[r2SCAN meta-GGA] trigonal InKBr3 [P-3]: shear modulus = 7 GPa, Young's modulus = 18 GPa
[HSE06 hybrid DFT] orthorhombic perovskite scandium aluminate: calculated least direct gap = 6.77 eV, density = 4.31 g/cm³, energy above competing phases = 26 meV/atom; vs measured: density 4.28 g/cm³ (perovskite)
[r2SCAN meta-GGA] Sr2Au6Cd11 [R-3m]: energy of formation = -0.3 eV/atom
[r2SCAN, by a search for non-collinear orders] Al2Cr2S5 [P1]: net moment with spins free to turn = 0.00 μB per formula unit